{"compound": "CaCrF6", "space_group": "R-3", "system": "Zn substituting for Ca, 1 in 4", "method": "DFT-r2SCAN", "lattice parameter a [Å]": 5.158, "lattice parameter c [Å]": 14.06, "mean dopant-site bond length (CN = 6) [Å]": 2.057, "lattice volume change on a per-atom basis [%]": -5.717}
{"compound": "Ti3Ta2NbRu6", "space_group": "P4mm", "system": "Zr substituting for Ta (site 2 of 2), 1 in 4", "method": "DFT-r2SCAN", "lattice parameter a [Å]": 4.411, "lattice parameter c [Å]": 9.369, "mean dopant-site bond length (CN = 8) [Å]": 2.747, "lattice volume change on a per-atom basis [%]": 0.823}
{"compound": "SiTe2", "space_group": "C2/c, No. 15", "method": "rVV10", "lattice parameter a [Å]": 11.56, "unit cell dimension b [Å]": 6.676, "lattice parameter c [Å]": 6.497}
{"compound": "TaNb4Ru5", "space_group": "P4/m, No. 83", "method": "DFT-r2SCAN", "lattice parameter a [Å]": 7.206, "lattice parameter c [Å]": 3.051, "density [g/cc]": 11.09, "mean distance to the closest neighbouring atom [Å]": 2.683, "shortest nearest-neighbor distance [Å]": 2.664}
{"compound": "MnCo7", "space_group": "Fm-3m, No. 225", "method": "DFT-r2SCAN", "lattice parameter a [Å]": 7.098}
{"compound": "BaMnCO3F2", "space_group": "P6_3/m, No. 176", "system": "nitrogen replacing oxygen, 1 out of 18", "method": "DFT-HSE06", "lattice parameter a [Å]": 4.910, "lattice parameter c [Å]": 9.985, "mean shortest interatomic distance from the doping site [Å]": 1.309, "lattice volume change on a per-atom basis [%]": -0.157}
{"compound": "BaScCuTe3", "space_group": "Cmcm", "method": "DFT-r2SCAN", "lattice parameter a [Å]": 4.341, "unit cell dimension b [Å]": 14.80, "lattice parameter c [Å]": 11.05}
{"compound": "CdHg3Se4", "space_group": "Pmn21", "system": "Sb substituting for Hg (site 2 of 2), 16.7% Sb", "method": "DFT-r2SCAN", "lattice parameter a [Å]": 8.728, "unit cell dimension b [Å]": 7.626, "lattice parameter c [Å]": 7.164, "mean dopant-site bond length (CN = 4) [Å]": 2.815, "lattice volume change on a per-atom basis [%]": 1.149}